Calculations on CH3 on α-cristobalite SiO2(101) with 2.4 trimethylsiloxy and 2.4 OH groups per nm² (coverage 0.61 per nm², reacted: CH4 (with H from the surface, unbound)) with HSE06-D3//r²SCAN+rVV10 (remark: not checked against measurements; one of several forms of this termination; other products may be lower) yield an E_ads for reactive adsorption from the gas phase (negative if exothermic) of -0.41 eV.
Calculations on Si2H6 adsorbed on Si(100)-(2×1), with one Cl on each dimer atom (coverage 0.85 per nm², reacted: split into SiH3Cl (with Cl from the surface, unbound) and SiH3 (on Si), 1 Si-Si bond opened) with HSE06-D3//r²SCAN+rVV10 (remark: not checked against measurements; other products may be lower) yield an E_ads for reactive adsorption from the gas phase (negative if exothermic) of -0.62 eV.